Computed values

r²SCAN gives SrLaN4 (C2) an a-axis length of 6.685 angstrom, a cell parameter along the b axis of 4.122 angstrom, a c lattice constant of 6.712 angstrom, a D$_{calc}$ of 5.223 g cm⁻³, a mean nearest-neighbour distance of 1.649 angstrom and a cell angle beta (conventional cell) of 103.8 deg. r²SCAN gives In1 Rh2 Sn3 (Fmm2) an a-axis length of 5.679 angstrom, a cell parameter along the b axis of 9.199 angstrom, a c lattice constant of 9.035 angstrom, a D$_{calc}$ of 9.523 g cm⁻³ and a mean nearest-neighbour distance of 2.793 angstrom. HSE gives strontium stannate (Cmcm) an a-axis length of 3.181 angstrom, a cell parameter along the b axis of 10.78 angstrom, a c lattice constant of 7.686 angstrom, a D$_{calc}$ of 6.406 g cm⁻³ and a mean nearest-neighbour distance of 2.162 angstrom. When SrSnO3 (perovskite, Pnma) is measured, the density is 6.434 g/cm³ (from unit-cell volume). r²SCAN+D3(BJ) gives Ag1 Au1 S1 (P2$_{1}$/m) (ε$_{biax}$ = +2% in the (100) plane) an a-axis length of 4.051 angstrom, a cell parameter along the b axis of 6.077 angstrom, a c lattice constant of 5.865 angstrom, a D$_{calc}$ of 8.448 g cm⁻³, a mean nearest-neighbour distance of 2.400 angstrom and a shortest Ag–neighbor distance in the first coordination shell of 2.526 angstrom. Measurements on unstrained Ag1 Au1 S1 (petrovskaite) find a density of 9.44 g/cm³ (X-ray density).